DFT results

DFT-PBEsol predicts that Ge₂N₄Sn (space group R3m) has a G_VRH of 125.3 GPa, a modulus of elasticity (Hill average) of 312.4 GPa, a c11 of 399.9 GPa, a c12 of 125.0 GPa, a c13 of 91.83 GPa and a c33 of 431.1 GPa.

MACE-MPA-0 (machine-learned potential) gives FePt4 (space group I4/m) a G_VRH of 85.15 GPa, a modulus of elasticity (Hill average) of 228.6 GPa, a c11 of 337.0 GPa, a c12 of 180.2 GPa, a c13 of 206.7 GPa and a c33 of 313.8 GPa.

DFT-PBEsol gives Ag₃AsK₃Sb (space group R3m) a G_VRH of 11.07 GPa, a modulus of elasticity (Hill average) of 28.81 GPa, a K₃Ag₃Sb₂–K₃Ag₃As₂ mixing energy (R3̄m endmembers as reference) of 3.973 meV atom⁻¹, a Poisson's ratio (Voigt–Reuss–Hill average) of 0.302, a polycrystalline P-wave velocity of 2.892 km/s and an aggregate shear-wave velocity VS of 1.541 km/s.

PET-OMat-S (machine-learned potential) gives Cu₄Ge₂HgSe₆Te₂Zn (space group Amm2) a G_VRH of 20.83 GPa, a modulus of elasticity (Hill average) of 55.32 GPa, a maximum zone-centre vibrational frequency of the computational cell of 249.0 cm^-1, a Cu₂HgGeSe₃Te–Cu₂ZnGeSe₃Te mixing energy (Amm2 endmembers as reference) of 9.277 meV atom⁻¹, a Poisson's ratio (Voigt–Reuss–Hill average) of 0.328 and a polycrystalline P-wave velocity of 3.723 km/s.

MACE-MPA-0 (machine-learned potential) predicts that D022-Ni₃Ti has a G_VRH of 84.07 GPa, a modulus of elasticity (Hill average) of 218.2 GPa, a c11 of 259.8 GPa, a c12 of 134.3 GPa, a c13 of 145.9 GPa and a c33 of 245.0 GPa.

PET-OMat-S (machine-learned potential) predicts that Al4Te3S3 (space group Cm) has a G_VRH of 18.05 GPa, a modulus of elasticity (Hill average) of 44.42 GPa, a maximum zone-centre vibrational frequency of the computational cell of 441.3 cm^-1, an Al₂S₃–Al₂Te₃ mixing energy (I41md endmembers as reference) of -14.14 meV atom⁻¹, a Poisson's ratio (Voigt–Reuss–Hill average) of 0.230 and a polycrystalline P-wave velocity of 3.894 km/s.

PET-OMat-S+D3(BJ) (machine-learned potential) predicts that As₂Au₃Ba₆P (space group Immm) has a G_VRH of 21.21 GPa, a modulus of elasticity (Hill average) of 53.76 GPa, a maximum zone-centre vibrational frequency of the computational cell of 164.3 cm^-1, a Ba₂AuP–Ba₂AuAs mixing energy (Fm3̄m endmembers as reference) of -0.423 meV atom⁻¹, a Poisson's ratio (Voigt–Reuss–Hill average) of 0.267 and a polycrystalline P-wave velocity of 3.052 km/s.

MACE-MPA-0 (machine-learned potential) gives CaBiO3 (space group R-3) a G_VRH of 47.99 GPa, a modulus of elasticity (Hill average) of 125.1 GPa, a c11 of 196.7 GPa, a c12 of 97.18 GPa, a c13 of 68.28 GPa and a c33 of 127.3 GPa.

DFT-PBEsol gives HfZrO4 (space group I41/a) a G_VRH of 76.17 GPa, a modulus of elasticity (Hill average) of 202.6 GPa, a HfO₂–ZrO₂ mixing energy (P42/nmc endmembers as reference) of 0.769 meV atom⁻¹ and a Poisson's ratio (Voigt–Reuss–Hill average) of 0.330.

DFT-PBEsol gives AgAuCs₂Te₂ (space group P6̄m2) a G_VRH of 14.56 GPa, a modulus of elasticity (Hill average) of 37.47 GPa, a c11 of 68.85 GPa, a c12 of 38.14 GPa, a c13 of 11.36 GPa and a c33 of 33.74 GPa.

DFT-HSE06 gives Ba₂MnO₆Zr (space group Fm3̄m) (remark: not the ground state) a G_VRH of 113.4 GPa, a modulus of elasticity (Hill average) of 279.7 GPa, a c11 of 322.5 GPa, a c12 of 100.9 GPa, a c44 of 115.2 GPa and a highest spin magnetic moment among all atomic sites of 2.766 μB.

PET-OMat-S+D3(BJ) (machine-learned potential) gives In2Ga2AlSb5 (space group I-4m2) a G_VRH of 22.36 GPa, a modulus of elasticity (Hill average) of 57.70 GPa, a c11 of 80.12 GPa, a c12 of 21.34 GPa, a c13 of 36.68 GPa and a c33 of 63.42 GPa.

DFT-r2SCAN gives C₃GaGe₃N (space group Pm) a G_VRH of 149.8 GPa, a modulus of elasticity (Hill average) of 355.7 GPa, a Poisson's ratio (Voigt–Reuss–Hill average) of 0.188, an empirical-model Hv of 22.61 GPa, a polycrystalline P-wave velocity of 8.093 km/s and an aggregate shear-wave velocity VS of 5.019 km/s.

MACE-MPA-0 (machine-learned potential) gives YTiSi2O7 (space group C2) a G_VRH of 51.29 GPa, a modulus of elasticity (Hill average) of 135.4 GPa and a Poisson's ratio (Voigt–Reuss–Hill average) of 0.320.

SevenNet-0+D3(BJ) (machine-learned potential) gives Hf₂Se₆Zr (space group P3̄1m) a G_VRH of 19.46 GPa, a modulus of elasticity (Hill average) of 49.41 GPa, a c11 of 95.98 GPa, a c12 of 30.69 GPa, a c13 of 14.55 GPa and a c33 of 42.20 GPa.

PET-OMAD-S (machine-learned potential) predicts that HfS₁₂Sn₄Zr₃ (space group Pm) has a G_VRH of 18.58 GPa, a modulus of elasticity (Hill average) of 46.08 GPa, a maximum zone-centre vibrational frequency of the computational cell of 327.1 cm^-1, a SnZrS₃–SnHfS₃ mixing energy (Pnma endmembers as reference) of 0.062 meV atom⁻¹, a Poisson's ratio (Voigt–Reuss–Hill average) of 0.240 and a polycrystalline P-wave velocity of 3.391 km/s.

PET-OMat-S (machine-learned potential) gives BaNiCu2 (space group R-3m) a G_VRH of 19.58 GPa, a modulus of elasticity (Hill average) of 52.37 GPa, a c11 of 119.2 GPa, a c12 of 47.83 GPa, a c13 of 23.06 GPa and a c33 of 76.32 GPa.

PET-MAD-S 1.6 (machine-learned potential) gives La3Zn2 (space group I4/mmm) a G_VRH of 12.88 GPa, a modulus of elasticity (Hill average) of 34.28 GPa, a c11 of 49.27 GPa, a c12 of 29.59 GPa, a c13 of 29.16 GPa and a c33 of 35.60 GPa.

MACE-MPA-0 (machine-learned potential) gives Ru2IrCo4 (space group R3m) a G_VRH of 134.6 GPa, a modulus of elasticity (Hill average) of 341.4 GPa, a c11 of 480.6 GPa, a c12 of 169.0 GPa, a c13 of 123.6 GPa and a c33 of 421.3 GPa.

PET-OMat-S (machine-learned potential) gives CoSc₅ (space group C2/m) a G_VRH of 29.69 GPa, a modulus of elasticity (Hill average) of 75.95 GPa, a Poisson's ratio (Voigt–Reuss–Hill average) of 0.279, a polycrystalline P-wave velocity of 5.163 km/s, an aggregate shear-wave velocity VS of 2.858 km/s and an elastic-constant Debye temperature TD of 340.4 K.

MEAM (force field) gives V2Ni13 (space group P-1) a G_VRH of 92.90 GPa, a modulus of elasticity (Hill average) of 239.2 GPa, a Poisson's ratio (Voigt–Reuss–Hill average) of 0.287, a polycrystalline P-wave velocity of 6.128 km/s, an aggregate shear-wave velocity VS of 3.348 km/s and an elastic-constant Debye temperature TD of 491.7 K.

PET-OMat-S (machine-learned potential) gives Al₅Cu₃Pt₄Ta₂Ti₂ (space group Fmm2) a G_VRH of 50.42 GPa, a modulus of elasticity (Hill average) of 136.5 GPa, a maximum zone-centre vibrational frequency of the computational cell of 355.8 cm^-1, a Poisson's ratio (Voigt–Reuss–Hill average) of 0.354, a polycrystalline P-wave velocity of 4.550 km/s and an aggregate shear-wave velocity VS of 2.163 km/s.

PET-MAD-S 1.6 (machine-learned potential) gives W3Mo2Si10 (space group I4/mmm) a G_VRH of 178.3 GPa, a modulus of elasticity (Hill average) of 411.7 GPa, a c11 of 374.8 GPa, a c12 of 112.0 GPa, a c13 of 80.12 GPa and a c33 of 498.8 GPa.

PET-OMat-S+D3(BJ) (machine-learned potential) gives Rb₂Se₅ (space group C2/m) a G_VRH of 10.57 GPa, a modulus of elasticity (Hill average) of 26.98 GPa, a Poisson's ratio (Voigt–Reuss–Hill average) of 0.276, a polycrystalline P-wave velocity of 2.756 km/s, an aggregate shear-wave velocity VS of 1.534 km/s and an elastic-constant Debye temperature TD of 163.9 K.